Computed values

| crystal | system | functional | remark | result |
|---|---|---|---|---|
| C49-TiSi2(021)/Si(110):La_Ti, interface site | 1.19×10¹⁴ per cm² | r²SCAN | an idealized interface; this method failed its lab check | electron barrier height 0.38 eV; Schottky barrier height for holes 0.40 eV |
| orthorhombic GeS(001)/cubic BaSnO3(110) heterointerface | - | r²SCAN+rVV10 with HSE06 band edges | - | valence band step from BaSnO3 to GeS 1.95 eV; conduction band step from BaSnO3 to GeS 1.06 eV |
| monolayer GaS on Sc(10-10) | - | r²SCAN+rVV10 with HSE06 band edges | the sheet didn't stay whole; this method failed a lab check: a barrier's change between two contacts, against spectra | n-type SBH 1.994 eV; p-type SBH 1.28 eV |
| W(110) on Li2O(111) (antifluorite structure) | - | r²SCAN+rVV10 | this method failed a lab check: a work of adhesion's change between two substrates | ideal work of separation (W_sep) 0.64 J/m2; W_adh (upper limit 2 × metal surface energy) 0.64 J/m2; contact angle 147 deg |
| hexagonal V2AlC(0001)/α-Bi2Ti4O11(201) | - | r²SCAN+rVV10 | - | shortest interfacial contact distance 1.93 Å; potential step due to the interface dipole 0.03 eV |
| hexagonal In2Se3(10-10)/cubic Rb2PbCl6(110) heterointerface | - | r²SCAN+rVV10 with HSE06 band edges | - | valence band step from Rb2PbCl6 to In2Se3 1.81 eV; conduction band step from Rb2PbCl6 to In2Se3 1.40 eV |
| ScRu on α-Ga2O3(0001) | - | r²SCAN | - | energy per unit interface area -1.03 J/m2 |
| orthorhombic IrGe(001)/monoclinic InGa3N4(010) [wurtzite (11-20)] | - | r²SCAN+rVV10 | this method failed a lab check: work of separation | separation work 2.27 J/m2 |
| rhombohedral KDyS2(10-14)/rhombohedral GeTe(11-20) | - | r²SCAN+rVV10 | - | separation work 0.44 J/m2; shortest interfacial contact distance 2.43 Å; potential step due to the interface dipole -0.90 eV |
| Os(0001) on PbWO4(001) (scheelite structure) | - | r²SCAN+rVV10 | this method failed a lab check: a work of adhesion's change between two substrates | ideal work of separation (W_sep) 1.07 J/m2; W_adh (upper limit 2 × metal surface energy) 1.07 J/m2; contact angle 135 deg |
| vertical WSi2N4/phosphorene heterostructure of monolayers | - | r²SCAN+rVV10 | - | Eb 19.32 meV/Å²; d_interlayer 3.436 Å; interface dipole barrier -0.168 eV |
| vertical MoSi2N4/MgAl2Se4 heterostructure of monolayers | - | HSE06 with r²SCAN's spin-orbit shift | - | calculated energy gap of MgAl2Se4 2.101 eV; calculated energy gap of MoSi2N4 2.396 eV |